First-principles data

| formula | symmetry | method | result |
|---|---|---|---|
| KNaRhH5 (potassium sodium rhodium hydride) | Pmmm, no. 47 | r²SCAN, harmonic | lowest Γ-point optical phonon frequency (r2SCAN, negative if imaginary) -472 cm-1; highest Γ-point phonon frequency without LO-TO splitting (r2SCAN) 1893 cm-1; lowest phonon frequency at cell-doubling wave vectors from r2SCAN (negative values denote imaginary modes) -475 cm-1; largest imaginary phonon frequency (r2SCAN, given as negative, 0 if none) -475 cm-1; highest lattice vibrational frequency from the r2SCAN meta-GGA 2236 cm-1 |
| Li6AgBiO6 (lithium silver bismuth oxide) | R-3m, no. 166 | r2SCAN meta-GGA | highest hole effective mass in any crystal direction 1.99 m_e; splitting between the top two valence bands at the VBM 0.46 eV; smallest splitting between the lowest and next conduction bands near the conduction band minimum 2.91 eV; minimum splitting between the top two valence bands near the VBM 0.03 eV; splitting between the spin-up and spin-down conduction band minima 0.00 eV; splitting between the spin-up and spin-down valence band maxima 0.00 eV |
| Rh-Bi compound RhBi3 | Pnma, no. 62 | r²SCAN+D4 | E_f -0.12 eV/atom |
| Ge7Sb2Se10 | Cm, no. 8 | r²SCAN+rVV10 | ρ_calc 5.66 g/cm^3; energy relative to competing phases 49 meV/atom; cohesive energy Ec 3.42 eV/atom |
| monoclinic Ga2S3 | - | r²SCAN+rVV10 | frequency of the lowest-lying optic mode at the zone centre 73 cm-1; frequency of the highest optical mode at the Γ point (LO–TO splitting included) 434 cm-1 |
| RbTaO3 (rubidium tantalum oxide) | Amm2, no. 38 | r2SCAN meta-GGA | E_f -2.83 eV/atom |
| InPb2S2I | P3m1, no. 156 | r²SCAN with spin-orbit coupling | Rashba spin-orbit coupling strength at the top of the valence band in r2SCAN 0.98 eV Å; valley splitting energy at the top of the valence band with the r2SCAN meta-GGA 0.000 meV |
| TiLi4S3Br2 | Imm2, no. 44 | G₀W₀@r²SCAN | lowest direct Eg^QP (G0W0 from r2SCAN) 2.72 eV; lowest direct bandgap relative to the fundamental bandgap (one-shot GW from r2SCAN) 0.00 eV |